DFT-LDA gives Zn-Hf co-doped h-BN-like GaN (16.7% Zn, 16.7% Hf of cation sites), constrained to be planar (film constrained in plane to the (0001) net of the wurtzite phase, equibiaxial strain +2%, alloy modeled by one Ga32Zn8Hf8N48 SQS) (remark: not checked against measurements) an energy referenced to the wurtzite film of 280.0 meV per formula unit.

r2SCAN meta-GGA predicts that migration of B atoms through the bulk ruthenium lattice (remark: this method missed its lab check) has a substitutional B energy relative to the most stable B site there of 1.07 eV and an interstitial boron energy relative to the most stable boron state there of 0.00 eV.

r2SCAN on HSE06 geometries gives Li on Ga's site next to Ti on Ga's site in beta-Ga2O3 (C2/m) (charge +2, spin 3/2, on the Ga site with 4 O at a mean 1.84 Å and the Ga site with 6 O at a mean 2.00 Å, about Cs symmetry, nucleus: Ti with 6 O at 1.88 to 2.13 Å, part of the defect, 3.65 Å from the atom with the most spin) (remark: not checked against measurements; the ground state is unsure; the sign means little, as η is near 1) a nuclear quadrupole coupling constant CQ of ⁴⁷Ti of 29.6 MHz.

HISS + one-dimensional multiphonon theory with HSE06 coupling gives Fe on Zr's site in monoclinic ZrO2 (P21/c) (net spin 5 μB at charge -1 and 4 μB at charge -2) (remark: the carrier changes its orbital on the way; from an extrapolated curve; such values missed their lab check badly, and real capture can be far faster) a direct nonradiative multiphonon electron capture cross section at room temperature, initial charge state -1 of 3e-22 cm².

RPBE on r2SCAN+rVV10 geometries gives lone niobium adatom on suspended monolayer 1H-MoSe2 with one Mo vacancy and its entire first Se coordination shell of six atoms also vacant (remark: the same calculation in r2SCAN+rVV10 missed its lab check; includes a lasting relaxation of the sheet; the empty opening is metastable) an Eb at the lowest-energy site, relative to the free atom (positive = bound) of 8.28 eV, a transition-state energy for penetration relative to the free atom of -7.50 eV, an energy at the most stable site relative to an adatom on the pristine sheet of -6.58 eV and an energy change from an adatom on the pristine sheet to the transition state for crossing the sheet of -5.80 eV.

a collision-limit estimate on ωB97M-V//PBE0-D3(BJ) with Lindemann falloff gives the gas-phase reaction Cu(P(CH3)3)Cp → Cu(P(CH3)3) + Cp (remark: not checked against measurements; unsure, as CCSD(T) disagrees) a log10(k_max / s⁻¹) at 300 °C in 100 Pa N2, with k_max an upper bound on the rate constant of -13.5.

BEEF-vdW on rev-vdW-DF2 geometries predicts that an ordered monolayer of the amine C10H6F17N (R-NH2 → RNH2*, R = 1H,1H,2H,2H-perfluorodecyl) on pristine α-Al2O3(1-102) (remark: not checked against measurements; a small difference, which magnifies errors) has a ΔE per added molecule (2.05 → 2.74 molecules/nm², ΔE < 0 favorable) of -2.3 eV and a ΔE per added molecule (2.74 → 3.08 molecules/nm², ΔE < 0 favorable) of -2.3 eV.

rev-vdW-DF2//r2SCAN+rVV10 gives the reaction Zr(acac)3* + F* + Sn(acac)2(g) → Zr(acac)4* + SnF(acac)(g) at a top Zr atom (originally bonded to 6 F; already out on the surface, 6.4 Å from its lattice site) on fluorinated monoclinic ZrO2(-111), with 18.0 F per nm² (in a rebuilt form of the surface, 1.33 nm² cell) (remark: not checked against measurements; a state may be metastable; crowded by its periodic images; the surface has many rebuilt forms, and lower ones may exist; the surface is metastable, as it has a lower form) a reaction energy of the ligand's uptake of 0.49 eV.

ωB97M-V without VV10//ωB97X-D3(BJ) gives gaseous SbCl2(OiPr) (name: dichloro(isopropoxo)antimony) (remark: not checked against measurements) a static electronic polarizability (αxx + αyy + αzz)/3 of 16.2 Å3.

r2SCAN meta-GGA predicts that tungsten monocarbide (P-6m2, #187) (WC structure, (0001) biaxial tension, equal in-plane strains, zero out-of-plane normal stress) has a length of the most stretched W–C bond at 10% biaxial strain of 2.306 Å, a length of the most stretched W–C bond at 12% biaxial strain of 2.329 Å and a length of the most stretched W–C bond at 14% biaxial strain of 2.353 Å.

BEEF-vdW on rev-vdW-DF2 geometries predicts that an ordered monolayer of the phosphonic acid C10H6F17O3P (R-PO(OH)2 → RPO3H* + ½ H2, R = 1H,1H,2H,2H-perfluorodecyl) on pristine (111) facet of Pt (remark: not checked against measurements; a small difference, which magnifies errors) has a ΔE per added molecule (2.50 → 3.00 molecules/nm², ΔE < 0 favorable) of -1.5 eV and a ΔE per added molecule (3.00 → 3.75 molecules/nm², ΔE < 0 favorable) of -0.7 eV.

r2SCAN ΔSCF on r2SCAN+rVV10 geometries predicts that a C atom (bonded to H, 2 C and Mg; one of 5 alike) of adsorbed MgCp2 (with a ligand detached from its metal) on pristine NiAl(110) (1.08 nm⁻² coverage) (remark: its lab check passed, but had no case like this; partly dissociated, with a bond stretched by over 18%) has a C 1s core-level binding energy (CLBE, Fermi-level reference, aligned to one measured peak) of 284.20 eV.

r2SCAN+rVV10//rev-vdW-DF2 gives SiH2Cl2* dissociation to SiHCl2* and H* on the Co/Si-terminated CoSi(100) surface at a preadsorbed PF3 coverage of 4.3 nm⁻² (1.17 nm² surface supercell) (remark: not checked against measurements; the slab's lower magnetic state isn't used) a surface reaction energy ΔE, each adsorbate in its own cell of -0.11 eV.

DD-PBE0 on HSE06 geometries predicts that a B_C-H_i pair in 3C-carborundum (3C polytype, charge +1, spin 1/2, about C2v symmetry, nucleus: C with 4 Si at 1.88 to 1.89 Å, 6.16 Å from the atom with the most spin, mean of 2 alike) (remark: probably depends on the cell's size) has an A_iso(¹³C) of 2.20 MHz, a dipolar part of the ¹³C hyperfine interaction, (A∥ − A_iso)/2 of 2.50 MHz and a net unpaired spin inside the atomic Voronoi polyhedron of 0.022 electrons.

HSE06 hybrid DFT predicts that a V_N–H complex near the Si(001)/Si2N2O interface (z = 0.2 Å into Si, with z = 0 at interface 1) (remark: one site in one model; one charge is only metastable; the defect moves or rebonds away from this site; includes a wider rearrangement of the stack; this method missed its lab check) has a (+1/0) charge transition level above the Si VBM of -0.53 eV.

optB88-vdW//rev-vdW-DF2 gives the reaction MoH2Cp2(g) + 4 SiHCl3(g) → MoSi2(s) + 2 SiCl4(g) + 5 C2H2(g) + H2(g) + 4 HCl(g) (remark: this method missed its lab check, putting depositions too far uphill) an electronic reaction energy ΔEr of 12.46 eV, a ΔG_rxn (200 °C, each gas at 1 bar) of 6.99 eV, a ΔG_rxn (300 °C, each gas at 1 bar) of 5.97 eV and a ΔG_rxn (400 °C, each gas at 1 bar) of 4.94 eV.

transition-state theory on r2SCAN+rVV10 with PBEsol's prefactor gives Al/Al(111), single adatom at an A-type step with alternating Al and Ti edge atoms (remark: this method missed its lab check on barriers; probably depends on the cell's size; the slab's magnetism may be an artefact; the added element's arrangement is assumed) a k_terrace per path for hopping (T = 25 °C) of 4.5e+10 s⁻¹ and a k_terrace per path for hopping (T = 100 °C) of 1.2e+11 s⁻¹.

HSE06 hybrid DFT predicts that H_ad–Y_W complex, free-standing 2H-phase WS2 single layer (remark: the same atoms are lower as another defect; a lower bound, as the guest's own compounds aren't counted; not checked against measurements) has a defect formation energy (DFE) at q = 0, W-rich, with Y relative to hcp Y and H relative to H2 gas of 1.37 eV and a defect formation energy (DFE) at q = 0, S-rich, with Y relative to hcp Y and H relative to H2 gas of -1.38 eV.

r2SCAN meta-GGA gives In on Al's site near the interface of amorphous Al2O3 on amorphous In3GaZn2O8 (0.3 Å into the amorphous Al2O3 from interface 1, at a site bonded to 4 O, Fermi level at the VBM of amorphous In3GaZn2O8, against tetragonal In and fcc Al) (remark: one site in one model; a charge may be bound only by the small cell; not checked against measurements) an E_form(q = +1) of 4.41 eV.

rev-vdW-DF2 predicts that CH3CH(CH3)OH on Rh(111) with 1.3 hfac nm⁻² preadsorbed (1.57 nm² cell, hfac: hexafluoroacetylacetonate) has a shortest O–Rh bond length between adsorbate and surface of 2.17 Å, a max. C-C bond length (adsorbate) of 1.52 Å and a d_C–O of the adsorbed species of 1.47 Å.

r2SCAN meta-GGA predicts that W diffusion via vacancies in trinickel silicide (Pm-3m, #221) (substitutional on the Ni site, paired with a Ni vacancy, chemical potentials limited by the elemental phases or spontaneous vacancy formation, competing compounds neglected) (remark: this method missed its lab check; an upper bound; diffusion in real samples may be far faster) has a Ni-rich activation energy for diffusion via equilibrium vacancies of 2.33 eV and a Si-rich activation energy for diffusion via equilibrium vacancies of 1.75 eV.

PBEsol ΔSCF on HSE06 geometries gives an O atom (bonded to 2 Si at 1.63 to 1.64 Å with an angle of 119°; 3.6 Å from the defect's centre; 0.9 Å into the amorphous SiO2 from the interface at the Si face (0001) of 4H-SiC) at interstitial H (charge -1; 3.1 Å into the amorphous SiO2 from the interface at the Si face (0001) of 4H-SiC) in a stack of nitrided SiO2 layer on the basal faces of 4H-SiC (remark: atoms' shifts narrowly missed their lab check; one small model of the interface) an O 1s binding energy shift relative to the average inside the defect-free amorphous SiO2 of -1.30 eV, an initial-state contribution to the O 1s core-level shift relative to the mean line position inside defect-free amorphous SiO2 of -0.59 eV and a screening contribution to the O 1s binding-energy shift with respect to the average inside the a-SiO2 without the defect of -0.71 eV.

LAK on r2SCAN geometries gives MgZnO2 (Pmc21) with W on 3.12% of the Mg sites (6.6×10²⁰ cm⁻³) (ordered alloy, periodic array of neutral dopants, at the undoped r2SCAN lattice, site symmetry m, no spin-orbit coupling) (remark: the same calculation in HSE06 missed its lab check; another form is close in energy, and other methods may prefer it) a calculated energy gap change due to doping, between the band edges of host character of 0.093 eV.

HSE06 on r2SCAN geometries predicts that C on P's site at the Ga core of the Lomer edge dislocation in GaP (F-43m) (Burgers vector 1/2⟨110⟩, line along ⟨110⟩, glide plane (001), core structure: 5/7 ring, one defect per 15.4 Å of line) (remark: the same calculation in r2SCAN missed its lab check in Si; includes the potential of a charged line, which depends on the cell; the crystal between the cell's cores is strongly sheared) has a defect–dislocation interaction energy at defect charge q = -1, with attraction counted as positive of 0.21 eV.

PBEsol on HSE06 geometries predicts that a F_O-V_O pair in cubic yttrium sesquioxide (charge 0, spin 1/2, about C1 symmetry, nucleus: Y with 5 O at 2.27 to 2.32 Å, 4.05 Å from the atom with the most spin) has a net unpaired spin inside the atomic Voronoi polyhedron of 0.093 electrons.

r2SCAN on HSE06 geometries gives an In_Ga-V_Ga pair in alpha-gallium mononitride (charge -1, spin 1, about Cs symmetry, nucleus: Ga with 4 N at 1.92 to 1.96 Å, 1.92 Å from the atom with the most spin, mean of 2 alike) (remark: the isotropic part lacks core polarization; in a test radical the isotropic part was over 25% off the all-electron value) an isotropic hyperfine parameter a(⁶⁹Ga) of -51.5 MHz and a ⁶⁹Ga anisotropic hyperfine parameter b (A∥ = a + 2b) of 0.48 MHz.

r2SCAN meta-GGA gives a Ga atom (bonded to 4 O; 2.89 Å from the defect) at an O vacancy (charge 0; the missing O was bonded to 2 In and 1 Ga; nearest metals In at 1.3 Å, In at 1.8 Å, Ga at 2.9 Å, Zn at 3.3 Å and Zn at 3.5 Å) in non-crystalline In–Ga–Zn oxide with [In]:[Ga]:[Zn] = 1:3:2 (remark: such values missed their lab check; a learned potential made the glass) a C_Q(⁷¹Ga) of 26.0 MHz and an asymmetry parameter of the nuclear quadrupole interaction of 0.45.

r2SCAN+rVV10//rev-vdW-DF2 gives the reaction TiCl3* → TiCl2* + Cl* on Si/Ti-terminated Ti5Si3(0001) (remark: this method puts whole depositions too far uphill; run without spin, with rev-vdW-DF2's change with spin added; the program warned about an electronic state) a surface reaction energy ΔE, each adsorbate in its own cell of -0.56 eV.

r2SCAN meta-GGA predicts that an Ti atom dissolved interstitially in amorphous Zr41Si11N48 (largest-void insertion with ionic relaxation, mean of the per-site values) (remark: this method missed its lab check; a learned potential made the glass; the electronic state varies in some hops; an estimate, as the glass settled further at some sites; single hops understate the barrier to diffusion) has a saddle-point energy of the lowest-barrier hop relative to bulk Ti of 0.63 eV.

r2SCAN on HSE06 geometries gives a Si_Al-Ti_Al pair in wurtzite aluminium nitride (charge +1, spin 1/2, about C1 symmetry, nucleus: Al with 4 N at 1.87 to 1.95 Å, 3.17 Å from the atom with the most spin) (remark: the sign means little, as η is near 1) an aluminum-27 nuclear quadrupole coupling eQV_zz/h of 3.99 MHz.

r2SCAN+rVV10 gives an uncharged 180° domain wall in an NbOI2-type monolayer of TiOI2 (started between two chains, two walls per 4 cells) (remark: not checked against measurements; the wall may be at a saddle, and functionals differ widely) a domain-wall energy per unit length (negative when stripes are favoured) of 0.36 meV/Å, a wDW from the steepest inter-row gradient of 3.9 Å and a peak polar displacement between the walls normalised to that of the uniformly polarised layer of 1.

r2SCAN ΔSCF on r2SCAN+rVV10 geometries predicts that a surface O atom (bonded to 2 Ta, and to Ta of the adsorbate; 1.9 Å below the adsorbate-free surface's top heavy atom) beside the adsorbed product of the step O-H* + O-Ta(NMe2)4* → (O)2Ta(NMe2)3* + HNMe2 (earlier: Ta(NMe2)5 binds at O-H and loses NMe2 as HNMe2) on a-Ta2O5 with OH coverage of 4.7 nm⁻² (0.79 nm⁻² coverage) (remark: its lab check passed, but had no case like this; one small patch, and a learned potential made the glass; the surface is metastable, as it has a lower form; the product may have lower forms) has an O 1s BE (vs. E_vac of the adsorbate-free surface, one-point calibration to experiment) of 535.69 eV, an oxygen 1s core-electron binding energy shift (ΔCEBE) from the same level in the substrate of 0.45 eV, an initial-state part of BE(O 1s) − BE(substrate O 1s) of 0.36 eV and an O 1s final-state shift vs. the substrate line of 0.09 eV.